Computed values

FeNbScSi₂ (space group C2/m, monoclinic) | DFT-PBEsol | density of states within about 0.4 eV of the Fermi level 0.759 states/eV per atom
Pt₂PdCoSe₆ (space group R3̄, rhombohedral) | DFT-r2SCAN | density of states within about 0.4 eV of the Fermi level 0.371 states/eV per atom | shear modulus (Hill average) 22.08 GPa | Young's modulus (Hill average) 59.48 GPa | elastic constant C11 147.6 GPa | elastic constant C12 60.41 GPa | elastic constant C13 42.28 GPa
SnGaZnSb₃ (space group Imm2, orthorhombic), neutral Sn on the Ga site (SnGa), supercell of 30 atoms | DFT-r2SCAN (remark: doubtful) | density of states within about 0.4 eV of the Fermi level 0.155 states/eV per atom
Ir₆RuCr (space group P4/mmm, tetragonal), substitutional Co on the Ru site (CoRu), site fraction 1/4 | DFT-r2SCAN | density of states within about 0.4 eV of the Fermi level 0.867 states/eV per atom | spin polarisation near the Fermi level 9.91 % | largest spin moment on one atom 2.466 μB
Sr3Au2 (space group R-3), Ag substituting for Au, 1 in 12 | optB88-vdW | density of states within about 0.4 eV of the Fermi level 0.680 states/eV per atom
W₇Ta (space group Pm3̄, cubic) | revTPSS | density of states within about 0.4 eV of the Fermi level 0.547 states/eV per atom
D024 TiPt3 (space group P63/mmc) | DFT (LDA) | density of states within about 0.4 eV of the Fermi level 0.572 states/eV per atom
BiGaNi₅ (space group P4/mmm, tetragonal), neutral Ni on the Ga site (NiGa), supercell of 28 atoms | optB86b-vdW | density of states within about 0.4 eV of the Fermi level 1.039 states/eV per atom | spin polarisation near the Fermi level -7.43 % | net spin moment of the cell 1.307 μB | largest spin moment on one atom 0.356 μB
VNaCs₂Cl₆ (space group Fm3̄m, cubic) | MS-PBEl | density of states within about 0.4 eV of the Fermi level 0.417 states/eV per atom | spin polarisation near the Fermi level 100 % | largest spin moment on one atom 1.954 μB
Al₃InAg₁₂ (space group P4/mmm, tetragonal) | SG4 (remark: doubtful) | density of states within about 0.4 eV of the Fermi level 0.323 states/eV per atom
InBaP (space group Pnma, orthorhombic) | DFT-r2SCAN | density of states within about 0.4 eV of the Fermi level 0.170 states/eV per atom
Fe₆BSi₂ (space group P31m, trigonal) | DFT-HSE06 | density of states within about 0.4 eV of the Fermi level 0.271 states/eV per atom | spin polarisation near the Fermi level -46.50 % | largest spin moment on one atom 2.687 μB
W4Pt4Ag3Au (space group I4mm) | DFT-r2SCAN | density of states within about 0.4 eV of the Fermi level 0.406 states/eV per atom | energy of mixing from WPtAg and WPtAu in the P4/nmm structure -10.83 meV/atom
AlZn₂SrSi (space group I4mm, tetragonal), neutral Sr vacancy (VSr), supercell of 25 atoms | DFT (LDA) | density of states within about 0.4 eV of the Fermi level 0.305 states/eV per atom
GaIr₂Ti (space group P4/mmm, tetragonal), substitutional Sc on the Ti site (ScTi), site fraction 1/8 | DFT-PBEsol | density of states within about 0.4 eV of the Fermi level 0.430 states/eV per atom
Mo₃W₂Ta₄ (space group P3̄m1, trigonal) | DFT-r2SCAN | density of states within about 0.4 eV of the Fermi level 0.602 states/eV per atom
Pd₆MnTi (space group P4/mmm, tetragonal), neutral Pd vacancy (VPd) (next to 8 Pd and 4 Ti), supercell of 32 atoms | DFT-PBEsol | density of states within about 0.4 eV of the Fermi level 0.708 states/eV per atom | spin polarisation near the Fermi level 12.68 % | net spin moment of the cell 16.75 μB | largest spin moment on one atom 3.871 μB
YPd4Zn8 (space group C2/m), neutral Pd vacancy (site 2 of 2), 26-atom cell | HSEsol | density of states within about 0.4 eV of the Fermi level 0.391 states/eV per atom
TiNi2CuAl2 (space group Amm2) | r2SCAN+rVV10 | density of states within about 0.4 eV of the Fermi level 0.667 states/eV per atom
CrWNbN₃ (space group Cm, monoclinic), substitutional Al on the Cr site (AlCr), site fraction 1/4 | DFT-HSE06 (remark: doubtful: this method may have relaxed the cell to another structure than the given one) | density of states within about 0.4 eV of the Fermi level 0.101 states/eV per atom | spin polarisation near the Fermi level -7.80 % | net spin moment of the cell 3.97 μB | largest spin moment on one atom 3.130 μB
RuSc₆P₂ (space group P31m, trigonal), neutral Sc vacancy (VSc) (12-fold site), supercell of 27 atoms | BEEF-vdW | density of states within about 0.4 eV of the Fermi level 0.946 states/eV per atom
Mo₈W₅Nb₃ (space group Cmmm, orthorhombic), substitutional Zr on the Nb site (ZrNb) (site 1 of 2), Zr doping level: 11.1% | DFT-r2SCAN | density of states within about 0.4 eV of the Fermi level 0.496 states/eV per atom
Pt6Cu5Sb (space group Immm) | DFT-r2SCAN | density of states within about 0.4 eV of the Fermi level 0.413 states/eV per atom
CuPdCs₂Cl₆ (space group I4/mmm, tetragonal), substitutional S on the Cl site (SCl) (next to 1 Cu), site fraction 1/24 | DFT-r2SCAN | density of states within about 0.4 eV of the Fermi level 0.344 states/eV per atom
V2Pd (space group P4/nmm), neutral N interstitial, 24-atom cell | DFT-HSE06 | density of states within about 0.4 eV of the Fermi level 0.500 states/eV per atom
Hf2Ta2AlC3 (space group P63/mmc), Zr substituting for Hf, 6.25% Zr | BEEF-vdW | density of states within about 0.4 eV of the Fermi level 0.261 states/eV per atom
Al₂Zr₂Hf₂C₅ (space group Cm, monoclinic), substitutional Fe on the Al site (FeAl) (4-fold site), site fraction 1/6 | HSE03 | density of states within about 0.4 eV of the Fermi level 0.248 states/eV per atom
GaMgBa (space group P4/nmm, tetragonal), substitutional Ca on the Mg site (CaMg), site fraction 1/8 | DFT-r2SCAN | density of states within about 0.4 eV of the Fermi level 0.738 states/eV per atom
NiSeS (space group P2₁3, cubic), substitutional Co on the Ni site (CoNi), site fraction 1/8 | optB88-vdW (remark: doubtful: the average over energy may be far from the value at the Fermi level itself, and can even change the other way) | density of states within about 0.4 eV of the Fermi level 0.684 states/eV per atom
Ti3Sn (space group Pm-3m), Ce substituting for Ti, 1 in 24 | DFT-r2SCAN | density of states within about 0.4 eV of the Fermi level 1.329 states/eV per atom
PdF₅ (space group C2/c, monoclinic), neutral F vacancy (VF) (site 3 of 3), supercell of 36 atoms | rev-vdW-DF2 | density of states within about 0.4 eV of the Fermi level 0.876 states/eV per atom
GaCu₂Hf₂ (space group P4/mbm, tetragonal), substitutional Li on the Ga site (LiGa), site fraction 1/6 | DFT-r2SCAN | density of states within about 0.4 eV of the Fermi level 0.597 states/eV per atom